First-principles data

## C₂H₈AtN [C2/m, no. 12]
r2SCAN+D4 results
formation energy: -0.3 eV atom⁻¹

## InBi [Fm-3m]
LDA results
average DOS within approximately ±0.2 eV of the Fermi level: 0.617 states/eV per atom
mean Fermi velocity ⟨vF⟩: 11.28 10⁵ m/s

## Pt1 Ru4 [Immm, no. 71]
LDA results
remark: doubtful: it includes the strain energy of another functional's geometry
formation energy: 0.1 eV atom⁻¹

## Ti3SiB [Cmcm], at 4 GPa
HSEsol results
volume per atom: 13 A^3/atom

## Ca1 Ge2 Ni1 [Cmcm, no. 63]
HSE06 results
calculated band gap: 0.0 eV

## Al4 Cu2 Fe1 [I4/mmm, no. 139]
EAM (force field) results
volume per atom: 15 A^3/atom

## Cr1 O6 Sb2 [P4₂/mnm, no. 136]
TM results
remark: doubtful: it includes the strain energy of another functional's geometry
formation energy: -1.7 eV atom⁻¹

## ordered PbMgS₀.₅Se₁.₅ [P4mm, no. 99], at 4.5 GPa
r²SCAN results
remark: doubtful
effective mass of electrons: 0.31 m_e